Calculated properties

Crystal  Space group  Case  expt.  Method  Remark  Result
cubic AsF6NO  I213  -  -  r²SCAN+rVV10  -  formation energy from the elements -1.80 eV/atom
hexagonal Se2TiTl  P63/mmc  -  -  PBEsol  -  formation energy from the elements -0.89 eV/atom
orthorhombic AgGaSTe  Pna21  temperature: 300  -  Boltzmann equation in PET-MAD, on a structure that the potential relaxed and DFT didn't  -  orientationally averaged κph at T = 300 K from the BTE with MLIP force constants 0.86 W/mK; largest principal value of the lattice thermal conductivity tensor at 300 K (machine learning interatomic potential, phonon BTE) 1.02 W/mK; lattice thermal conductivity along the least conductive direction at 300 K (BTE, machine-learned potential) 0.72 W/mK; ratio of maximum to minimum directional lattice thermal conductivity at 300 K from the Boltzmann transport equation with a machine learning interatomic potential 1.41; mean phonon thermal conductivity κph at 300 K for isotopically pure material (Boltzmann transport, machine-learned force field) 0.87 W/mK; average phonon linewidth-to-frequency ratio at 300 K from the Boltzmann transport equation with a machine-learned interatomic potential 4.28 %
monoclinic Hg3O6V2  P21/c  -  -  r²SCAN  -  V/N 15.7 Å3/atom
orthorhombic AlAsBeKP  Imm2  (105) surface plane  -  r²SCAN+rVV10  may be polar  surface energy σ 0.61 J m-2
rhombohedral CaN2Sn  R-3m  -  -  r²SCAN, quasi-harmonic to first order  -  average linear CTE at 300 K (r2SCAN) 8.8 ppm/°C; linear thermal expansivity α averaged from 300 K to 1000 K using the r2SCAN meta-GGA 10.2 ppm/°C; thermodynamic Gruneisen parameter γth at T = 300 K from the r2SCAN meta-GGA 1.61; constant-volume thermal pressure coefficient at 300 K from the r2SCAN functional 4.05 MPa/K
hexagonal LuN2Ta  P63/mmc  -  -  r²SCAN  -  total magnetic moment per atom 0.00 μB/atom
triclinic Al2O5Ti  P-1  -  Al2O5Ti (Cmcm): formation enthalpy = -2607 kJ/mol, or -3.3775 eV/atom (298 K)  HSE06  -  formation energy from the elements -3.15 eV/atom
hexagonal AgPt2  P63/mmc  -  -  r²SCAN  -  V/N 15.8 Å3/atom
rhombohedral SSc2Se2  R-3m  -  -  HSE06  -  computed energy band gap 1.87 eV
rhombohedral As7LiNa6S14Sc14  R-3  (01-12) surface plane  -  r²SCAN+rVV10  -  surface energy σ 0.95 J m-2
tetragonal ordered W0.5Mo0.5O2  P-421m  -  -  r²SCAN+U  -  Λ50 (r2SCAN+U phonon BTE, 300 K) 144.0 nm; relative weight of four-phonon processes in the scattering of heat-conducting phonons at 300 K (r2SCAN+U Boltzmann transport) 2.5 %